| formula | case | theory | remark | result |
|---|---|---|---|---|
| β-Si$_{3}$N$_{4}$(0001) with surface densities of 6.0 nm⁻² for NH$_{2}$ and 6.0 nm⁻² for NH | band of the wag of NH2 bonded to Hf and Si (mixed with the twist of NH2 bonded to Hf and Si; antisymmetric Si-N stretch of N bonded to Hf and two Si; the 2nd highest in wavenumber of 4 such; one mode per cell) at the reacting site after the step N-H* + HfI4 → N-HfI3* + HI, cell area 1.5 nm² | DFT (PBEsol) | not checked against measurements; the product may have lower forms; rough, from few k-points | IR intensity per cell summed over both in-plane directions 260 km/mol |
| hydroxylated monoclinic HfO2(-111), with 2.3 terminal OH and 2.3 bridging OH per nm² | band of the antisymmetric Hf-O stretch of O bonded to four Hf (one mode per cell) at the reacting site before the step O-H* + O-Hf(OH)3* → (O)2Hf(OH)2* + H2O (earlier: HfCl4 binds at O-H and loses Cl as HCl, then H2O replaces the grafted group's Cl with OH, releasing HCl (three times)), 1.3 nm² cell | r²SCAN+rVV10 | not checked against measurements; less sure, as it couples to atoms that were held | infrared intensity I$_{⊥}$ (per cell, field perpendicular to the surface plane) 3.7 km/mol |
| hydroxylated α-Al$_{2}$O$_{3}$(0001) with a bridging OH density of 15.3 nm⁻² | band of the symmetric Mo-Cl stretch of Cl bonded to Mo (mixed with the motion of the slab's own bonds; one mode per cell) at the reacting site before the step O-MoCl4* + H2O → O-MoCl3(OH)* + HCl (earlier: MoCl5 binds at O-H and loses Cl as HCl), cell area 1.4 nm² | DFT (PBEsol) | not checked against measurements; less sure, as it couples to atoms that were held | infrared intensity I$_{⊥}$ (per cell, field perpendicular to the surface plane) 22 km/mol |
| amorphous SiO$_{2}$ slab bearing 4.1 OH per square nanometer of surface | band of the bend of OH bonded to Si (mixed with the Si-O stretch of OH bonded to Si; motion of the slab's own bonds; the 3rd highest in wavenumber of 3 such; one mode per cell) at the reacting site before the step (O)2Hf(NEtMe)2* + H2O → (O)2Hf(NEtMe)(OH)* + HNEtMe (earlier: Hf(NEtMe)4 binds at O-H and loses NEtMe as HNEtMe, then the grafted group loses NEtMe as HNEtMe to another O-H), cell area 1.5 nm² | r²SCAN+rVV10 | not checked against measurements; one small patch, and a learned potential made the glass; less sure, as it couples to atoms that were held | infrared intensity I$_{⊥}$ (per cell, field perpendicular to the surface plane) 5.2 km/mol |
| adsorbate-free Mo(110) | band of the in-plane vibration of H bonded to three Mo (the lower in wavenumber of 2 such; one mode per cell) at the reacting site before the step F* + H* → HF (earlier: HF dissociates at a bond to H), cell area 1.1 nm² | DFT (PBEsol) | not checked against measurements | infrared intensity I$_{⊥}$ (per cell, field perpendicular to the surface plane) 0.3 km/mol |
| amorphous InGaZnO$_{4}$ slab bearing 6.9 OH per square nanometer of surface | band of the bend of OH bonded to two Zn (mixed with the bend of OH bonded to Ga and In; the lower in wavenumber of 2 such; one mode per cell) at the reacting site after the step O-SiH2(NEt2)* + H2O → O-SiH2(OH)* + HNEt2 (earlier: SiH2(NEt2)2 binds at O-H and loses NEt2 as HNEt2), cell area 1.2 nm² | rev-vdW-DF2 | not checked against measurements; one small patch, and a learned potential made the glass; the product may have lower forms | infrared intensity I$_{⊥}$ (per cell, field perpendicular to the surface plane) 7.4 km/mol |
| adsorbate-free monoclinic WO$_{3}$(001) | band of the Mo-O stretch of O bonded to Mo (one mode per cell) at the reacting site after the step MoO2Cl2 → MoO2Cl* + Cl*, cell area 1.1 nm² | r²SCAN+rVV10 | not checked against measurements; the product may have lower forms | infrared intensity I$_{⊥}$ (per cell, field perpendicular to the surface plane) 2.0 km/mol |
| otherwise H-covered Si(110) | band of the bend of SiH bonded to three Si (4 modes per cell) at the reacting site after the step Ga(CH3)3(g) → Ga(CH3)2* + CH3* (at two bonded surface atoms (bare Si and bare Si)), 1.3 nm² cell | r²SCAN+rVV10 | not checked against measurements; the product may have lower forms | infrared intensity I$_{⊥}$ (per cell, field perpendicular to the surface plane) 3.3 km/mol |
| GaAs(100)-(2×2), ending in As dimers with one H each | band of the bend of AsH bonded to As and two Ga (the higher in wavenumber of 2 such; 4 modes per cell), cell area 1.3 nm² | rev-vdW-DF2 | not checked against measurements | infrared intensity I$_{⊥}$ (per cell, field perpendicular to the surface plane) 0.2 km/mol |
| bare Ru(0001) | band of the rock of NH2 bonded to two Ru (2 modes per cell) at the reacting site after the step N2H4 → NH2* + NH2* (N2H4 dissociates at its N-N bond), 1.0 nm² cell | DFT (PBEsol) | not checked against measurements; the product may have lower forms | infrared intensity I$_{⊥}$ (per cell, field perpendicular to the surface plane) 0.0 km/mol |
| adsorbate-free Ge(100) with tilted dimers in a p(2×2) arrangement | band of the Ge-Cl stretch of Cl bonded to Ge (one mode per cell) at the reacting site before the step MoO2Cl* → MoO2* + Cl* (earlier: MoO2Cl2 dissociates at its bond to Cl), cell area 1.3 nm² | r²SCAN+rVV10 | not checked against measurements | infrared intensity I$_{⊥}$ (per cell, field perpendicular to the surface plane) 3.7 km/mol |
| bare W(110) | band of the bend of CH bonded to two C and two W (mixed with the bend of CH bonded to two C and W; the 5th highest in wavenumber of 5 such; one mode per cell) at the reacting site after the step RuCp2 → Ru(C5H5)* + C5H5*, 1.1 nm² cell | DFT (PBEsol) | not checked against measurements; the product may have lower forms | infrared intensity I$_{⊥}$ (per cell, field perpendicular to the surface plane) 0.0 km/mol |
| Ir(111) with a (2×2) O adlayer at quarter-monolayer coverage in fcc hollows | band of the O-H stretch of weakly hydrogen-bonded OH bonded to two Ir (one mode per cell) at the reacting site after the step Ru(EtCp)2 → C14H17Ru* + H* (Ru(EtCp)2 dissociates at a C-H bond of an ethyl's CH3), cell area 1.0 nm² | DFT (PBEsol) | not checked against measurements; the product may have lower forms | infrared intensity I$_{⊥}$ (per cell, field perpendicular to the surface plane) 6.3 km/mol |
| AlN(10$\bar{1}$0) slab with a single H adsorbed on every top-layer N and a single NH$_{2}$ on every top-layer Al | band of the symmetric N-H stretch of NH2 bonded to Hf (2 modes per cell) at the reacting site before the step N-H* + N-Hf(NH2)3* → (N)2Hf(NH2)2* + NH3 (earlier: HfCl4 binds at N-H and loses Cl as HCl, then NH3 replaces the grafted group's Cl with NH2, releasing HCl (three times)), cell area 0.9 nm² | rev-vdW-DF2 | not checked against measurements | infrared intensity I$_{⊥}$ (per cell, field perpendicular to the surface plane) 3.1 km/mol |